DFT results

Q: What does B3LYP-D4/C-PCM give for the transition structure of aqueous-phase Zr-O bond cleavage in Zr(OH)3-OZr(OH)3, a cluster representing ZrO2, by OH⁻ (no further explicit waters, etchant at 1 mol/L, hydrolysis; at this point: Zr-O breaks)?
A: The Zr(central)–O(leaving) bond length is 3.124 Å and the absolute value of the imaginary frequency is 92 cm-1.

Task: estimate the B3LYP-D4/C-PCM result for the second intermediate of Zr-O bond breaking in the aqueous etching of ZrO2 by HF (modeled with the Zr(OH)F2-OZr(OH)3 cluster) (3 further explicit waters, etchant at 1 mol/L, a path on which the metal first binds the new group; at this point: with the bond whole and a new group other than water on the metal).
Answer: Zr(central)–O(leaving) bond length 2.165 Å